Within DFT (PBEsol), Pt at the Pd position (Pt_{Pd}) in Cu13 Pd2 (P-1) (sublattice concentration 1/4) is found to have a N(E) within ~0.4 eV of E_F of 0.322 states/eV per atom.
Within DFT (r2SCAN), the (110) surface of MgNbRuAl (F-43m) (13.3 Å film) is found to have a surface energy γ of 2.03 J/m².
Within DFT (r2SCAN), W at the Nb position (W_{Nb}) in Ag1 Cs2 Nb1 Se4 (Fddd) (sublattice concentration 1/4) is found to have a substitution energy of 2.57 eV.
Within DFT (r2SCAN), the (11-20) surface of Cd3ZnSTe3 (R3m) (8.8 Å film) is found to have a calculated smallest direct gap of 1.873 eV.
A neutral vacancy on the Rh sublattice (V_{Rh}) in Co6 Pt1 Rh1 (P4/mmm) (32 atoms per supercell) was studied in PBEsol+DMFT, where its largest paramagnetic-state d-shell local moment at long times equals 1.194 μB and its max. d-shell μ_inst equals 1.769 μB.
Within r2SCAN+rVV10, a (110)-oriented surface of P1 Pd4 (I4_1/a) (3.6 Å thick film) is found to have a N(E) within ~0.2 eV of E_F of 0.561 states/eV per atom.
A (10-11)-oriented surface of Cu7 Nb6 (R-3m) (4.2 Å thick film) was studied in DFT (PBEsol), where its work function Φ equals 4.23 eV.
A (010)-oriented surface of Au1 Cu1 Sn3 (P-1) (13.8 Å thick film) was studied in PET-OMat-S (machine-learned potential), where its surface energy γ equals 0.30 J/m².
Within r2SCAN+D3(BJ)-ATM+SOC, Cu10 Ga13 Sc2 Si1 (Cm) is found to have a N(E) within ~0.4 eV of E_F of 0.247 states/eV per atom.
Within HISS, Pb3 Se4 Sn2 Te1 (R3m) is found to have a calculated smallest direct gap of 0.585 eV.
Ge5 Se8 Sn3 (Cm) was studied in TASK, where its conduction-band effective mass equals 0.25 m0.
AgCuAu2Sn2 (C2/m) was studied in DFT (r2SCAN), where its N(E) within ~0.4 eV of E_F equals 0.306 states/eV per atom.